- Ga3AlP4 (P3m1): r²SCAN+D3(BJ) enthalpy of formation -0.55 eV/atom
- Ta2Si (I4/mcm), biaxially strained by +3% in the (001) plane: DFT-r2SCAN mean density of states in a window of roughly ±0.2 eV centred on E_F 0.479 states/eV per atom, total energy per atom referenced to zero strain 36.83 meV atom⁻¹, mean in-plane normal stress in the tension-positive convention 11.78 GPa
- SrCu2O2 (I41/amd), uniaxially strained by +0.8% along [110]: DFT-PBEsol ε_s 15.1
- Rb2Li2SiO4 (C2/m): DD-RSH-CAM theoretical E_g^dir 7.590 eV
- Ta4WNb (P4/mmm): PET-MAD-S 1.6 (machine-learned potential) C44 49.20 GPa, VRH Poisson's ratio 0.363, longitudinal wave speed c_L in a polycrystal 3.577 km s⁻¹, transverse elastic wave velocity in the polycrystal 1.657 km s⁻¹, θ_D from the mean sound velocity 213.2 K
- BiScO3 (R3c): DFT-HSE06 highest Gamma-point phonon wavenumber of the calculated cell 680.3 cm^-1
- LaNaOSe (P4/nmm): DFT-r2SCAN (remark: without LO-TO splitting) highest-frequency Γ mode without LO–TO splitting 457 cm^-1
- KZnAs (P-6m2): r²SCANh theoretical energy gap 1.21 eV